First-principles data

| Crystal | Case | Theory | Remark | Fermi level above the monoclinic HfO₂ VBM at which charge states +2 and +1 have equal formation energy [eV] | Fermi level above the monoclinic HfO₂ VBM at which charge states +1 and 0 have equal formation energy [eV] | Fermi level above the monoclinic HfO₂ VBM at which charge states 0 and -1 have equal formation energy [eV] | Fermi level above the monoclinic HfO₂ VBM at which charge states -1 and -2 have equal formation energy [eV] |
|---|---|---|---|---|---|---|---|
| V_O near the interface of m-HfO₂ (001) over amorphous SiO₂ | 5.9 Å into the monoclinic HfO2 from interface 1 | TASK | one site in one model; the same calculation in HSE06 missed its lab check | 3.26 | 3.75 | 5.12 | 5.19 |